Computed values

- InLaS3 (#62): optB88-vdW (remark: doubtful: it includes the strain energy of another functional's geometry) E_form -1.57 eV/atom
- Ag3Ni2 (#166), on the lattice of Pt2Ag3: LDA net spin moment 0.13 Bohr magnetons per atom